## SiO2 (amorphous, F coverage 4.1 nm⁻²), etch step (*O)2SiF2 + CH3F(g) → (*O)SiF3 + *OCH3 (CH3F breaking the Si-O back bond; once the site has reacted with 1 HF), at the Si that starts bonded to F at 1.56, F at 1.57, O at 1.60 and O at 1.60 Å, whose 1.60 Å bond breaks, 1.45 nm² cell
r2SCAN+rVV10 results
remark: this method missed its lab check on barriers; one patch of a glass that a learned potential made; one site of one small amorphous model; the surface is metastable, as it has a lower form
activation barrier (from the adsorbed state): 2.30 eV
transition-state energy (relative to the separated reactants): 1.95 eV
reverse barrier: 2.48 eV
overall barrier (largest rise from any state to a later one): 2.30 eV

## H/Si(110) surface, H-covered everywhere but the reaction site, reaction Si2H6(g) → SiH3* + SiH3* (dissociative adsorption) at two top atoms that face each other across a trough (bare Si and bare Si), 1.25 nm² cell
RPBE//r2SCAN+rVV10 results
remark: r2SCAN+rVV10 missed its lab check on barriers; a barrierless path may exist
activation barrier (from the adsorbed state): 0.74 eV
transition-state energy (relative to the separated reactants): 0.94 eV
reverse barrier: 2.52 eV
overall barrier (largest rise from any state to a later one): 0.94 eV

## OH/H-terminated Ge(100)-(2×1) (one of each per dimer, all OH on one side of the row), etch step (*Ge)2(*GeH)Ge(OH) + HBr(g) → (*Ge)2(*GeH)GeBr + H2O(g) (HBr replacing OH), at the Ge that starts bonded to O at 1.80, Ge at 2.44, Ge at 2.45 and Ge at 2.52 Å, whose 1.80 Å bond breaks, 1.28 nm² cell
HSE06-D3(BJ)//r2SCAN+rVV10 results
remark: r2SCAN+rVV10 missed its lab check on barriers; a higher saddle may lie on the way; a proton is already shared or passed in the adsorbed state; the saddle covers only a later part of the step
activation barrier (from the adsorbed state): 0.21 eV